DFT results

According to HSE06 on r2SCAN geometries, a Ga atom (bonded to 6 O; to 5 O without the defect; 3.95 Å from the defect) at interstitial H (charge -1; as a hydroxyl; nearest metals Ga at 2.5 Å, Ga at 2.5 Å, Ga at 2.5 Å, Zn at 2.6 Å and Ga at 3.2 Å) in amorphous gallium zinc oxide with an atomic Ga:Zn ratio of 5:1 (remark: such values missed their lab check; a learned potential made the glass; metals trap two of the electrons) has a ⁷¹Ga C_Q of -19.9 MHz.
According to r2SCAN, a Ga atom (bonded to 4 O and 1 H; to 5 O without the defect; 1.76 Å from the defect) at interstitial H (charge -1; as H on metal; nearest metals Ga at 1.7 Å, Ga at 1.8 Å, Zn at 2.7 Å, Zn at 3.0 Å and Ga at 3.1 Å) in amorphous Ga-Zn oxide (Ga:Zn = 2:1) (remark: such values missed their lab check; a learned potential made the glass; usually not the lowest form at this charge) has a ⁷¹Ga C_Q of 6.3 MHz and an asymmetry parameter η of the electric field gradient tensor of 0.85.
According to HSE06 on r2SCAN geometries, a Ga atom (with a share of the trapped electrons; neighbours O at 1.96, 2.00 and 2.15 Å; nearest metal In at 2.96 Å; 3.25 Å from the defect) at an O vacancy holding one H (charge -1; as H on metal; the missing O was bonded to 3 Ga; nearest metals Ga at 2.0 Å, Ga at 2.2 Å, Ga at 2.2 Å, Ga at 3.4 Å and In at 3.5 Å) in amorphous In-Ga oxide (In:Ga = 1:5) (remark: such values missed their lab check; a learned potential made the glass; it may ionize in a larger cell; metals trap two of the electrons, and in HSE06 such forms are almost never as stable as charge +1) has a ⁷¹Ga C_Q of -26.0 MHz and an asymmetry parameter η of the electric field gradient tensor of 0.79.
At the LAK on r2SCAN geometries level, a Ga atom (with a share of the trapped electrons; neighbours O at 1.85, 1.93 and 2.02 Å; nearest metal Ga at 2.47 Å; 1.75 Å from the defect) at an O vacancy holding one H (charge -1; as H on metal; the missing O was bonded to 2 Ga; nearest metals Ga at 1.4 Å, Ga at 1.7 Å, Ga at 2.6 Å, In at 2.9 Å and In at 3.5 Å) in amorphous indium gallium oxide with an atomic In:Ga ratio of 1:2 (remark: such values missed their lab check; a learned potential made the glass; metals trap two of the electrons, and in HSE06 such forms are almost never as stable as charge +1; the sign means little, as η is near 1) shows a ⁷¹Ga C_Q of -31.6 MHz and an asymmetry parameter η of the electric field gradient tensor of 0.89.